Calculated properties

Compound, Space group, Functional, Remark, Alloy formation enthalpy from the Imm2 parent compounds SnGe2SiO8 and SnHf2SiO8 [meV/atom]
Ge3 Hf1 O16 Si2 Sn2, Pmm2, PBE, doubtful: it includes the strain energy of another functional's geometry, 15.28